First-principles data

InGaZnO4 (space group P2/m), Mg on Zn's site next to interstitial O, Ga and Zn ordered in rows, charge -2, atom: O with 1 Ga at 1.87 Å, 2 Zn at 1.96 to 2.16 Å, 1 Mg at 2.14 Å and 1 O at 2.39 Å, part of the defect | HSE06 ΔSCF on r²SCAN geometries (remark: such values missed their lab check) | O 1s core-level shift with respect to the site-averaged pristine bulk value: -2.22 eV
La_Hf in an amorphous-HfO2 stack between TiN(001) electrodes carrying 5.2×10¹⁴ additional O per cm², distance to the outermost electrode plane 5.8 Å, interface 1, in am-HfO2, coordination 7 O, sheet density 8.6×10¹³ cm⁻² | HSE06 (remark: one site in one model; includes a wider rearrangement of the stack; a hybrid's energy for a metal is a doubtful reference; not checked against measurements) | defect formation energy with EF fixed at the electrode's Fermi level and bulk dhcp La and hcp Hf as reservoirs: 1.73 eV
adsorbate-free β-Si3N4(0001), etch step CHF3(g) → CHF (on 1 N) + 2 F (each on 1 Si), with the surface's Si-N parted (CHF3 breaking its C-F bond), periodic slab with a lateral area of 1.50 nm² | transition-state theory on r²SCAN+rVV10 (remark: not checked against measurements; the surface is metastable, as it has a lower form) | decadic logarithm of the rate coefficient in s⁻¹ for passage over the barrier from the path's initial configuration at 25 °C: 10.4 | decadic logarithm of the rate coefficient in s⁻¹ for passage over the barrier from the path's initial configuration at 250 °C: 11.5 | decadic logarithm of the rate coefficient in s⁻¹ for passage over the barrier from the path's initial configuration at 600 °C: 12.0
amorphous Ta2O5 with 4.7 OH/nm², reaction O-H* + Hf(MeCp)2Me2 → O-Hf(MeCp)Me2* + MeCpH (Hf(MeCp)2Me2 = dimethylbis(methylcyclopentadienyl)hafnium), 10 Pa gas pressure, 1.27 nm² cell | transition-state theory on rev-vdW-DF2//r²SCAN+rVV10 (remark: this method missed its lab check on sticking probabilities; one patch of a glass that a learned potential made; the slab has a lower form; with estimated vibrations) | log10 of the site-normalized net reaction rate in s⁻¹ at 150 °C, with competing channels neglected: -2.9 | log10 of the site-normalized net reaction rate in s⁻¹ at 250 °C, with competing channels neglected: -2.8 | log10 of the site-normalized net reaction rate in s⁻¹ at 350 °C, with competing channels neglected: -2.7 | log10 of the site-normalized net reaction rate in s⁻¹ at 450 °C, with competing channels neglected: -2.7
amorphous SiO2 with 4.1 OH groups/nm², N atom (in C4H13N2Si; bonded to 2 C and Si) of the adsorbed product of the step O-H* + SiH(NMe2)3 → O-SiH(NMe2)2* + HNMe2, at a coverage of 0.69/nm² | HSE06 ΔSCF on r²SCAN+rVV10 geometries (remark: not checked against measurements; one small patch, and a learned potential made the glass; the surface is metastable, as it has a lower form; the product may have lower forms) | N 1s BE shift relative to N coordinated to 2 C and one Si in tris(dimethylamino)silane (TDMAS) vapor: 0.36 eV
argutite (germania), Ge vacancy, charge -3, spin 1/2, about C1 symmetry, nucleus: Ge with 6 O at 1.76 to 1.98 Å, 4.33 Å from the atom with the most spin | r²SCAN on HSE06 geometries | ⁷³Ge quadrupolar coupling constant: 23.5 MHz | N↑ − N↓ in the atom's Voronoi cell: -0.001 electrons
H-passivated Si(111), reaction SiCl2(g) + H* → SiHCl2* (insertion in a surface bond) at a surface Si atom, 1.15 nm² slab cell | transition-state theory on r²SCAN+rVV10 (remark: not checked against measurements) | log10[k(800 °C)/s⁻¹], starting from the adsorbed state: 10.3 | log10[k(1000 °C)/s⁻¹], starting from the adsorbed state: 10.6
Ru (0001), bare, reaction [C4H9O3P]H* + HfCp(NMe2)3 → [C4H9O3P]Hf(C5H5)(NMe2)2* + HNMe2 (HfCp(NMe2)3 = (cyclopentadienyl)tris(dimethylamido)hafnium) at a full inhibitor layer of butylphosphonic acid (bound by BuPO3H2 → PC4H10O3* + ½ H2; 5.7 per nm²), less one molecule per cell,, 10 Pa gas pressure, 1.57 nm² cell | transition-state theory on rev-vdW-DF2//r²SCAN+rVV10 (remark: not checked against measurements; a spectator ligand has slipped on or left its metal; an unconfirmed saddle; the reference layer relaxed to a lower form; with estimated vibrations) | log kb (base 10, backward reaction, s⁻¹) at 250 °C: 12.2
bixbyite scandia, substitutional Cu on the Sc site, at the 8a Wyckoff position with 6 O nearest neighbours, average distance 2.12 Å | HSE06 | d_min(Cu–O), q = -1: 2.06 Å | Δr(Cu) from the lattice site, q = -1: 0.01 Å | d_min(Cu–O), q = -2: 2.03 Å | Δr(Cu) from the lattice site, q = -2: 0.75 Å
lone tin adatom on suspended monolayer graphene with a single C vacancy whose 3 bordering atoms are all nitrogen substitutionals, adsorbed state, relaxed | r²SCAN+rVV10 | net atomic charge of Sn from Bader analysis: 1.28 e | Hirshfeld spin moment of Sn: 0.00 Bohr magnetons | N↑ − N↓: 0 Bohr magnetons | d_min(Sn–N): 2.13 Å
amorphous In-Ga mixed oxide with a molar In-to-Ga ratio of 2:1, O atom (neighbours Ga at 1.90 Å (which has 4 O), In at 2.04 Å (4 O), In at 2.21 Å (6 O), In at 2.48 Å (6 O); 3.36 Å from the defect) at an O vacancy (charge +1; the missing O was bonded to 3 In and 1 Ga; nearest metals In at 1.9 Å, In at 2.1 Å, Ga at 2.2 Å, In at 2.7 Å and Ga at 3.3 Å) | HSE06 on r²SCAN geometries (remark: a learned potential made the glass; this form is never the stable one in HSE06) | s-channel spin population in the atom's projector augmented-wave sphere: 0.005 electrons | spin-up minus spin-down p occupancy of the atom's PAW sphere: 0.049 electrons
reaction Ta(Cp)* + H* → Ta* + CpH* on Si-terminated TaSi2(10-12) | RPBE//rev-vdW-DF2 (remark: this method puts whole depositions too far uphill) | surface reaction energy ΔE, each adsorbate in its own cell: 2.59 eV
isolated neutral V–Se diatomic system, lowest-energy state found, with respect to the isolated atoms | scalar-relativistic LDA (remark: not checked against measurements) | pair interaction energy at an interatomic distance of 2 Å: -5.033 eV
reaction Al(acac)Cl* → AlCl* + acac* on Al-terminated θ-CuAl2(001), acac: acetylacetonate | harmonic transition-state theory on RPBE//rev-vdW-DF2 (remark: the surface itself rearranges; DFT didn't follow the whole path) | log10(kf/s⁻¹) at 200 °C: 4.6 | log10(kf/s⁻¹) at 300 °C: 6.0 | log10(kf/s⁻¹) at 400 °C: 7.0 | log10 of the reverse reaction rate per site in s⁻¹ at unit coverages and 300 °C: 10.7
aqueous cleavage of the Si-Sb bond of SiH2(OH)-SbH2 (a cluster model of antimony-doped silicon) by OH⁻, 3 extra explicit H2O, [etchant] = 1 M, associative pathway | B3LYP-D4/C-PCM (remark: this method missed its lab check) | ΔG at 25 °C from the lower to the upper of the two points defining the ωB97M-V barrier: 61.6 kJ mol⁻¹
an O vacancy near the interface of Al2O3 on Al0.25Ga0.75N(0001), 2.7 Å into the amorphous Al2O3 from interface 1, the Ga face, (0001), of Al0.25Ga0.75N against Al2O3, at a site bonded to 4 Al | HSE06 (remark: one site in one model; one charge is only metastable; not converged with the cell's size; a lower structure may be missing; this method missed its lab check; includes rebonding) | vertical transition level relative to the valence band maximum of Al0.25Ga0.75N, q = +1 → +2: 1.66 eV | lattice relaxation energy following the vertical +1 → +2 transition: 2.57 eV | mass-weighted distortion ΔQ (+2/+1): 5.1 amu^½ Å